Calculated properties

Calculations on GeSeS in P2₁/c with r²SCAN yield an electronic contribution to the dielectric constant from r2SCAN of 5.71.

Calculations on the (111) facet of antifluorite Li₂O with r²SCAN+rVV10 yield an ionization potential of 4.12 eV.

With G0W0@r²SCAN, before the exciton, we obtain for HfYF₇ in P2₁ a calculated E_g (G0W0, no excitonic correction) of 11.70 eV.

Calculations on InSc₂C in P6₃/mmc with GGA-PBEsol yield a net magnetic moment μ of 0.00 Bohr magnetons per atom.

Calculations on ZnPr₄Si₃ in Pmm2 with r²SCAN (remark: 4f moments left out; the magnetic order is undecided) yield a highest magnetic moment on any atom of 0.23 μB, a magnetization of 0.09 T, a modulus of the electron spin polarization P(E_F) of 5 % and a FM stabilisation energy against the most favourable competing order of 3 meV per magnetic atom.

With r²SCAN+rVV10, we obtain for Nb₄Ba₃O₁₂ in Im3̄m an elastic shear modulus of 116 GPa and a Young's modulus of 291 GPa.

With r²SCAN, we obtain for Ir₂SrGe₂ in I4/mmm (face: (0 0 1)) a minimum surface energy among terminations of the (001) plane of 0.75 J/m2 and a work function of the most stable (001) termination of 2.47 eV.

With HSE06+D3, we obtain for WTe16Se7O56 in Cm a calculated energy band gap of 4.57 eV.

Calculations on ordered Mg₀.₂₅Hg₀.₂₅Zn₀.₅S in I4̄2m with r²SCAN, averaged at 300 K, over all directions yield a ⟨m_h*⟩ of 0.91 m₀.

With r²SCAN, we obtain for Zr₄SiC₃ in P6₃/mmc a calculated density of 6.06 g/cm³, an energy above the convex hull of competing phases of 54 meV/atom, a cohesive energy (E_coh) of 7.22 eV atom⁻¹ and a DOS at E_F of 0.24 per eV per atom.

With G0W0 with spin-orbit coupling, we obtain for ZnMg₂S₃ in Cc a calculated energy band gap of 4.82 eV.

Calculations on AgHg3Cl8 in P-1 with r²SCAN+rVV10 yield a calculated density of 5.33 g/cm³, an energy above the convex hull of competing phases of 18 meV/atom and a cohesive energy (E_coh) of 2.08 eV atom⁻¹.